DFT-r2SCAN gives the (110) face of TaW<sub>3</sub> (space group #71) a work function of 4.4 eV. r²SCAN+rVV10 predicts that Ca<sub>3</sub>Bi<sub>2</sub>Te<sub>6</sub> (space group #166) has a shear modulus G of 21 GPa and a modulus of elasticity of 53 GPa.